Computed values

SrPtSb in I4_1md, No. 109
functional: a learned potential, harmonic, on a structure that the potential relaxed and DFT didn't
lowest optical phonon at Γ (negative if imaginary) by a learned potential: 60 cm⁻¹
highest phonon at Γ without the LO shift by a learned potential: 201 cm⁻¹
lowest phonon among the waves that double the cell (negative if imaginary) by a learned potential: 34 cm⁻¹
most imaginary phonon (negative, or 0 if there is none) by a learned potential: 0 cm⁻¹
top of the phonon spectrum by a learned potential: 206 cm⁻¹
mean phonon frequency by a learned potential: 110 cm⁻¹

TaH in P63mc, element: H
functional: PET-OMat, harmonic (on a structure that the potential relaxed and DFT didn't)
lowest optical phonon at Γ (negative if imaginary) by a learned potential: 53 cm⁻¹
highest phonon at Γ without the LO shift by a learned potential: 1511 cm⁻¹
lowest phonon among the waves that double the cell (negative if imaginary) by a learned potential: 40 cm⁻¹
most imaginary phonon (negative, or 0 if there is none) by a learned potential: 0 cm⁻¹
top of the phonon spectrum by a learned potential: 1535 cm⁻¹
mean phonon frequency by a learned potential: 748 cm⁻¹

Be2Br3F in P-31m
functional: a learned potential, harmonic, on a structure that the potential relaxed and DFT didn't
lowest optical phonon at Γ (negative if imaginary) by a learned potential: 30 cm⁻¹
highest phonon at Γ without the LO shift by a learned potential: 878 cm⁻¹
lowest phonon among the waves that double the cell (negative if imaginary) by a learned potential: -4 cm⁻¹
top of the phonon spectrum by a learned potential: 958 cm⁻¹

Na2Ag2BaSe3 in P-4m2, No. 115, element: Ba
functional: PET-MAD, harmonic (on a structure that the potential relaxed and DFT didn't)
lowest optical phonon at Γ (negative if imaginary) by a learned potential: 38 cm⁻¹
highest phonon at Γ without the LO shift by a learned potential: 233 cm⁻¹
lowest phonon among the waves that double the cell (negative if imaginary) by a learned potential: 15 cm⁻¹
most imaginary phonon (negative, or 0 if there is none) by a learned potential: 0 cm⁻¹
top of the phonon spectrum by a learned potential: 247 cm⁻¹
mean phonon frequency by a learned potential: 118 cm⁻¹

Tl2AgCuI4 in I-42m, No. 121, element: Cu
functional: PET-MAD, harmonic (on a structure that the potential relaxed and DFT didn't)
lowest optical phonon at Γ (negative if imaginary) by a learned potential: 17 cm⁻¹
highest phonon at Γ without the LO shift by a learned potential: 134 cm⁻¹
lowest phonon among the waves that double the cell (negative if imaginary) by a learned potential: 19 cm⁻¹
most imaginary phonon (negative, or 0 if there is none) by a learned potential: 0 cm⁻¹
top of the phonon spectrum by a learned potential: 134 cm⁻¹
mean phonon frequency by a learned potential: 61 cm⁻¹

TcP2 in Pnnm, No. 58
functional: PET-MAD, harmonic (on a structure that the potential relaxed and DFT didn't)
lowest optical phonon at Γ (negative if imaginary) by a learned potential: 133 cm⁻¹
highest phonon at Γ without the LO shift by a learned potential: 404 cm⁻¹
lowest phonon among the waves that double the cell (negative if imaginary) by a learned potential: 98 cm⁻¹
most imaginary phonon (negative, or 0 if there is none) by a learned potential: 0 cm⁻¹
top of the phonon spectrum by a learned potential: 404 cm⁻¹
mean phonon frequency by a learned potential: 247 cm⁻¹

CuAuTe in F-43m, element: Te
functional: a learned potential, harmonic, on a structure that the potential relaxed and DFT didn't
lowest optical phonon at Γ (negative if imaginary) by a learned potential: 68 cm⁻¹
highest phonon at Γ without the LO shift by a learned potential: 115 cm⁻¹
lowest phonon among the waves that double the cell (negative if imaginary) by a learned potential: -31 cm⁻¹
most imaginary phonon (negative, or 0 if there is none) by a learned potential: -31 cm⁻¹
top of the phonon spectrum by a learned potential: 161 cm⁻¹

Ir2ZrIn in Fm-3m
functional: a learned potential, harmonic, on a structure that the potential relaxed and DFT didn't
lowest optical phonon at Γ (negative if imaginary) by a learned potential: 95 cm⁻¹
highest phonon at Γ without the LO shift by a learned potential: 199 cm⁻¹
lowest phonon among the waves that double the cell (negative if imaginary) by a learned potential: 56 cm⁻¹
most imaginary phonon (negative, or 0 if there is none) by a learned potential: -41 cm⁻¹
top of the phonon spectrum by a learned potential: 223 cm⁻¹